Q: What does LDA give for MoPtAl2 [P4/mmm] (remark: doubtful: differences from other cells or methods may come from unequal k-meshes, smearings or other settings)?
A: The lowest zone-centre optic mode frequency (negative when imaginary) is 112.7 cm-1.

Task: estimate the r2SCAN+SOC result for Mo2RhCo [Pmmm] (+1.2% uniaxial strain along [001]).
Answer: DOS within ~0.2 eV of EF 0.578 states/eV per atom and average Fermi velocity 5.042 10⁵ m/s